## Cd2AlBiO6 (R3)
GGA-PBEsol results
energy of formation: -1.5 eV per atom

## Cl<sub>6</sub>Cu<sub>2</sub>Zr (R-3)
PET-OMat-S+D3(BJ) (machine-learned potential) results
energy of formation: -1.4 eV per atom

## Be5CdTe6 (P31m)
PET-OMAD-S (machine-learned potential) results
energy of formation: -0.3 eV per atom

## NiPtScZn (I-4m2)
MACE-MPA-0 (machine-learned potential) results
energy of formation: -0.7 eV per atom

## trirubidium phosphide (Rb<sub>3</sub>P) (P6/mmm)
PET-OMat-S (machine-learned potential) results
energy of formation: -0.1 eV per atom

## MnNi<sub>2</sub>Pt (P4/mmm)
SCAN results
remark: doubtful: it includes the strain energy of another functional's geometry
energy of formation: -0.4 eV per atom

## CPSb<sub>2</sub>Ta<sub>4</sub> (P-3m1)
OFR2 results
energy of formation: -0.3 eV per atom

## In3Ga2AlP6 (Pmm2)
PET-OMat-S (machine-learned potential) results
energy of formation: -0.3 eV per atom

## GaSe<sub>5</sub>SrTa (C2/c)
r2SCAN meta-GGA results
energy of formation: -1.1 eV per atom

## C<sub>3</sub>Ge<sub>4</sub>Sn (P3m1)
DFT-LDA results
remark: doubtful: it includes the strain energy of another functional's geometry
energy of formation: 0.7 eV per atom

## HfS<sub>4</sub>Sr<sub>2</sub> (Pbam)
GGA-PBEsol results
energy of formation: -2.0 eV per atom

## AgNiSc<sub>2</sub> (P4/mmm)
SevenNet-0 (machine-learned potential) results
energy of formation: -0.4 eV per atom

## CuMgPtSc (P4mm)
rSCAN results
energy of formation: -0.7 eV per atom

## BeCdHg<sub>3</sub>Te<sub>5</sub> (P1)
GGA-PBEsol results
energy of formation: -0.2 eV per atom

## PtTa (P4/mmm)
PET-OMat-S (machine-learned potential) results
energy of formation: -0.6 eV per atom

## BaGa<sub>4</sub>Ge<sub>3</sub> (P4/mmm)
r2SCAN+SOC results
energy of formation: -0.2 eV per atom

## BaLaZr2O6 (P4/mmm)
r2SCAN meta-GGA results
energy of formation: -3.5 eV per atom

## Hg<sub>2</sub>PbSe<sub>4</sub>Zn (Pm)
PET-MAD-S 1.6 (machine-learned potential) results
energy of formation: -0.4 eV per atom

## MgSc<sub>2</sub>Se<sub>4</sub> (R3m)
DFT-LDA results
energy of formation: -1.4 eV per atom

## PtTiY (P4/nmm)
DFT-LDA results
energy of formation: -0.8 eV per atom

## Al<sub>3</sub>As<sub>2</sub>InN<sub>2</sub> (Cm)
MACE-MPA-0 (machine-learned potential) results
remark: doubtful: it relaxed to a cell whose proportions differ from the given one's by over 8%
energy of formation: -0.5 eV per atom

## GeSiTa<sub>2</sub>Y<sub>2</sub> (P4mm)
DFT-LDA results
energy of formation: -0.7 eV per atom

## Cs2YScS4 (P-3m1)
PET-OMat-S (machine-learned potential) results
energy of formation: -1.8 eV per atom

## AlAuHg<sub>2</sub>S<sub>4</sub> (I-42m)
SCAN results
remark: doubtful: it includes the strain energy of another functional's geometry
energy of formation: -0.4 eV per atom

## Na4Ca4AsP3 (P-43m)
optB86b-vdW results
energy of formation: -0.9 eV per atom

## Ti2RuCu (P4/mmm)
r2SCAN meta-GGA results
energy of formation: -0.4 eV per atom

## RhPt4Al5 (P4/m)
TM results
energy of formation: -0.9 eV per atom

## aluminum orthoniobate (AlNbO<sub>4</sub>) (Pnc2)
r2SCAN meta-GGA results
energy of formation: -3.1 eV per atom

## CoFe<sub>3</sub>Pt<sub>2</sub> (P4/mmm)
rVV10 results
remark: doubtful: it includes the strain energy of another functional's geometry
energy of formation: -0.1 eV per atom

## CdSeTe<sub>3</sub>Zn<sub>3</sub> (Amm2)
DFT-LDA results
energy of formation: -0.5 eV per atom

## Br<sub>2</sub>I<sub>4</sub>Na<sub>2</sub>Pt (P-1)
PET-MAD-S 1.6+D3(BJ) (machine-learned potential) results
energy of formation: -1.1 eV per atom

## AgTeTl (P-6m2)
GGA-PBEsol results
energy of formation: -0.1 eV per atom
experimental value: AgTeTl (Pnma): formation enthalpy = -62.8 kJ/mol (298 K, EMF)